First-principles data

Compound & Space group & Functional & Calculated minimum direct band gap [eV] \\
\hline
ULa2O6 & P-3m1 & HSE & 3.591 \\